First-principles data

crystal  case  theory  remark  result
In-Ga-Zn oxide (amorphous, 1:4:1 metal atomic ratio)  Ga atom (bonded to 5 O; 3.35 Å from the defect) at interstitial H (charge +1; as a hydroxyl; nearest metals Ga at 2.4 Å, In at 2.7 Å, Ga at 3.0 Å, Zn at 3.1 Å and Ga at 3.4 Å)  r²SCAN  such values missed their lab check; a learned potential made the glass  ⁷¹Ga QCC (C_Q) -11.4 MHz; quadrupolar asymmetry parameter ηQ 0.74
amorphous Ga2O3  Ga atom (bonded to 4 O; 2.71 Å from the defect) at an O vacancy (charge +2; the missing O was bonded to 3 Ga; nearest metals Ga at 1.4 Å, Ga at 2.0 Å, Ga at 2.3 Å, Ga at 2.7 Å and Ga at 3.3 Å)  r²SCAN  such values missed their lab check; a learned potential made the glass  ⁷¹Ga QCC (C_Q) -8.0 MHz; quadrupolar asymmetry parameter ηQ 0.47
amorphous gallium-zinc oxide (2:1 Ga:Zn)  Ga atom (with a share of the trapped electrons; neighbours O at 1.90, 1.95 and 1.95 Å; nearest metal Ga at 2.50 Å; 1.09 Å from the defect) at an O vacancy with one H 3.0 Å away (charge -1; as H on metal; the missing O was bonded to 2 Ga and 2 Zn; the metals nearest to the vacant site are Ga at 1.1 Å, Ga at 1.7 Å, Zn at 2.5 Å, Ga at 3.2 Å and Zn at 3.4 Å)  r²SCAN  such values missed their lab check; a learned potential made the glass; metals trap two of the electrons; includes a lasting rearrangement of the glass  ⁷¹Ga QCC (C_Q) -25.9 MHz; quadrupolar asymmetry parameter ηQ 0.63
amorphous gallium-zinc oxide (1:1 Ga:Zn)  Ga atom (bonded to 4 O; 2.07 Å from the defect) at an O vacancy holding one H (charge +1; as H on metal; the missing O was bonded to 2 Ga and 1 Zn; nearest metals Ga at 1.5 Å, Ga at 2.1 Å, Zn at 2.3 Å, Ga at 3.3 Å and Ga at 3.4 Å)  LAK on r²SCAN geometries  such values missed their lab check; a learned potential made the glass  ⁷¹Ga QCC (C_Q) 20.1 MHz
amorphous indium-gallium oxide (1:5 In:Ga)  Ga atom (bonded to 4 O; 3.69 Å from the defect) at interstitial H (charge +1; as a hydroxyl; nearest metals Ga at 2.4 Å, Ga at 2.5 Å, In at 2.5 Å, Ga at 2.7 Å and Ga at 3.3 Å)  HSE06 on r²SCAN geometries  such values missed their lab check; a learned potential made the glass  ⁷¹Ga QCC (C_Q) 11.9 MHz
amorphous gallium-zinc oxide (5:1 Ga:Zn)  Ga atom (bonded to 5 O; 3.96 Å from the defect) at an O vacancy holding two H (charge +2; as one H on metal and a hydroxyl; the missing O was bonded to 2 Ga and 1 Zn; nearest metals Ga at 1.8 Å, Ga at 2.1 Å, Zn at 2.5 Å, Ga at 2.9 Å and Ga at 3.1 Å)  r²SCAN  such values missed their lab check; a learned potential made the glass; the sign means little, as η is near 1  ⁷¹Ga QCC (C_Q) -19.2 MHz; quadrupolar asymmetry parameter ηQ 0.95
amorphous indium-gallium oxide (1:2 In:Ga)  Ga atom (bonded to 4 O; to 5 O without the defect; 3.31 Å from the defect) at an O vacancy with one H 2.3 Å away (charge -1; as H on metal; the missing O was bonded to 1 In and 3 Ga; the metals nearest to the vacant site are Ga at 1.6 Å, Ga at 1.7 Å, Ga at 2.3 Å, In at 2.7 Å and Ga at 3.3 Å)  HSE06 on r²SCAN geometries  such values missed their lab check; a learned potential made the glass; metals trap two of the electrons, and in HSE06 such forms are almost never as stable as charge +1  ⁷¹Ga QCC (C_Q) -14.7 MHz
amorphous indium-gallium oxide (1:1 In:Ga)  Ga atom (bonded to 4 O at 1.82 to 1.91 Å) (the 3rd highest in coupling of 3 such), pristine structure from quench run 6  r²SCAN  such values missed their lab check; a learned potential made the glass  ⁷¹Ga QCC (C_Q) -11.8 MHz; quadrupolar asymmetry parameter ηQ 0.63